Compound  Case  Functional  Remark  Thermodynamic transition level ε(+1/0) referenced to the valence band maximum of monoclinic HfO2 [eV]  Thermodynamic transition level ε(0/-1) referenced to the valence band maximum of monoclinic HfO2 [eV]
V_O–H complex near the m-HfO2(001)/a-SiO2 interface  located in the monoclinic-phase HfO2, 0.2 Å off interface #1  TASK  one site in one model; a metastable level in HSE06; the defect moves or rebonds away from this site; includes a wider rearrangement of the stack; its depth differs with its charge; the same calculation in HSE06 missed its lab check  4.75  4.25